Simulation summary

alpha-TiCl3 in R-3 by WC → density of states within about 0.2 eV of the Fermi energy 0.661 states/eV per atom, spin polarization near EF 99.91 %, highest spin magnetic moment among all atomic sites 0.800 Bohr magnetons
cubic MnZrF6 by r²SCAN → cell length a 8.235 Å [measured: a = 8.162 Å (cubic, ordered ReO3 type, X-ray powder diffraction)]
Al3AsSb2 in P3m1, Si substituting for Sb (site 1 of 4), 1 in 12 by PBE0 → computed E_LUMO − E_HOMO 0.000 eV
Cd2MgZnSe4 in Pm by HSE06@PBE → computed band gap 2.05 eV